Relaxed structures from a DFT study of Mg on Hf's site next to Ta on Hf's site in HfO2 (Pca21)

They can include metastable forms, forms that only their symmetry keeps from distorting, and reference structures, such as a clean host or a free molecule. Many lattices were held, and may come from another functional. Learned potentials proposed many of the starting structures, and made any amorphous part.

A supercell with the defect (46 Hf, 1 Mg, 96 O and 1 Ta atoms, net moment 1 μB), relaxed in HSE06:
144
Lattice="-5.2461 -10.0602 5.0588 -5.2461 5.0301 -10.1176 5.2461 -5.0301 -10.1176" pbc="T T T"
Hf -0.175 -1.131 -17.73
O -1.435 -4.856 -16.439
O -1.391 0.209 -16.431
O -0.713 -2.169 -15.9
Hf -2.472 -6.239 -15.172
Hf 0.159 -3.851 -15.17
Hf -2.433 -1.168 -15.17
Mg -5.003 -8.974 -15.09
O -3.872 -5.253 -13.883
O -1.23 -4.834 -13.906
O -3.83 -0.187 -13.912
O -1.207 0.18 -13.911
O -1.928 -7.209 -13.364
O -4.538 -2.863 -13.369
O 0.705 -2.856 -13.364
O -1.921 -2.173 -13.36
O -4.56 -7.763 -13.193
Hf 2.455 -3.884 -12.659
Hf -2.795 -8.893 -12.621
Ta -5.429 -6.219 -12.626
Hf -0.188 -6.198 -12.646
Hf -2.803 -3.86 -12.647
Hf -0.175 -1.176 -12.641
Hf -2.802 1.182 -12.633
O 3.768 -4.92 -11.453
O -4.038 -10.246 -11.355
O -1.417 -9.867 -11.379
O -4.1 -5.25 -11.41
O 1.172 -5.178 -11.39
O -1.449 -4.857 -11.379
O -4.034 -0.202 -11.383
O -1.413 0.18 -11.385
O -5.918 -7.159 -10.877
O -3.306 -7.913 -10.776
O -0.706 -7.195 -10.832
O -3.33 -2.883 -10.834
O 2.002 -2.846 -10.827
O -5.963 -2.182 -10.846
O -0.691 -2.18 -10.841
O -3.312 2.145 -10.814
Hf -2.46 -11.233 -10.105
Hf -5.065 -8.881 -10.1
Hf 0.188 -8.866 -10.119
Hf -2.447 -6.22 -10.094
Hf 2.819 -6.172 -10.113
Hf -5.089 -3.852 -10.1
Hf 0.169 -3.859 -10.104
Hf -2.452 -1.177 -10.115
Hf -5.064 1.177 -10.106
O -1.21 -9.859 -8.854
O -3.834 -5.211 -8.867
O 1.395 -5.218 -8.858
O -6.464 -4.852 -8.863
O -1.203 -4.838 -8.855
O -3.832 -0.195 -8.851
O -6.459 0.185 -8.852
O -1.209 0.178 -8.863
O -3.835 -10.24 -8.834
O 4 -4.828 -8.849
O -1.907 -12.222 -8.275
O -4.538 -7.882 -8.292
O 0.708 -7.888 -8.299
O -7.15 -7.214 -8.337
O -1.913 -7.193 -8.292
O 3.334 -7.203 -8.3
O -4.54 -2.858 -8.308
O 0.754 -2.828 -8.339
O -7.163 -2.178 -8.309
O -1.904 -2.184 -8.319
O -4.541 2.184 -8.308
Hf -0.157 -11.209 -7.643
Hf -2.802 -8.879 -7.568
Hf 2.459 -8.871 -7.576
Hf -5.435 -6.191 -7.58
Hf -0.163 -6.196 -7.582
Hf -2.799 -3.856 -7.584
Hf 2.478 -3.877 -7.603
Hf -5.433 -1.178 -7.573
Hf -0.18 -1.175 -7.583
Hf -2.81 1.184 -7.584
Hf -8.098 -3.847 -7.526
O 1.165 -10.258 -6.309
O -4.047 -10.242 -6.305
O -1.426 -9.913 -6.3
O -9.219 -5.291 -6.343
O -4.023 -5.221 -6.33
O 1.236 -5.213 -6.33
O -6.638 -4.82 -6.32
O -1.398 -4.84 -6.328
O -4.05 -0.176 -6.324
O -1.415 0.185 -6.339
O -0.726 -12.329 -5.785
O -3.328 -7.891 -5.768
O 1.918 -7.901 -5.76
O -5.969 -7.19 -5.787
O -0.707 -7.209 -5.79
O -3.334 -2.856 -5.789
O 1.936 -2.858 -5.774
O -8.613 -2.825 -5.791
O -5.956 -2.171 -5.765
O -0.703 -2.176 -5.797
O -3.327 2.168 -5.761
Hf -5.096 -8.859 -5.053
Hf 0.177 -8.873 -5.051
Hf -7.734 -6.169 -5.053
Hf -2.445 -6.192 -5.06
Hf -5.073 -3.859 -5.051
Hf -2.449 -1.176 -5.056
Hf -2.505 -11.196 -5.017
Hf 0.191 -3.843 -5.044
O -3.826 -10.213 -3.785
O -1.153 -9.94 -3.775
O -3.828 -5.214 -3.794
O -1.203 -4.856 -3.801
O -6.458 -4.841 -3.792
O -3.849 -0.203 -3.801
O -1.222 0.198 -3.819
O -9.072 -5.19 -3.742
O -1.9 -7.227 -3.275
O -1.909 -2.186 -3.281
O -1.891 -12.167 -3.167
O -4.549 -7.877 -3.243
O -7.163 -7.201 -3.236
O -4.547 -2.858 -3.242
O 0.712 -2.853 -3.241
Hf -2.812 -8.857 -2.503
Hf -5.432 -6.194 -2.519
Hf -0.171 -6.198 -2.526
Hf -2.794 -3.841 -2.52
Hf -0.169 -1.142 -2.491
O -4.04 -10.244 -1.27
O -1.415 -9.882 -1.284
O -4.038 -5.209 -1.258
O -1.412 -4.854 -1.27
O -3.334 -7.88 -0.736
O -5.96 -7.188 -0.705
O -3.331 -2.841 -0.725
O -0.705 -2.19 -0.714
Hf -2.47 -11.219 0.012
Hf -5.083 -8.887 -0.003
Hf -2.444 -6.203 0.015
O -3.851 -10.227 1.25
O -3.835 -5.209 1.27
O -4.542 -7.864 1.772
